At the PBEsol level, the (100) surface of Ru₃CoAl₄ [I4/mmm] (8.3 Å thin film) shows a density of states within about 0.2 eV of the Fermi level of 0.942 states/eV per atom.
At the HSE06 level, PdPtS₄ [Fdd2] shows a calculated band gap of 0.00 eV.
At the r2SCAN level, the (110) surface of Ru₂NiAl₃ [P4/mmm] (4.2 Å thin film) shows a mean distance to the nearest neighbour of 2.479 Å, a distance between the film's outermost nuclei of 2.126 Å and a shortest distance between two atoms of 2.430 Å.
At the PET-MAD-S 1.6 (machine-learned potential) level, Mg₂GaAl₂ [P2/m] (remark: doubtful) shows a lowest optical phonon at the zone centre (negative if imaginary) of 58.41 cm⁻¹.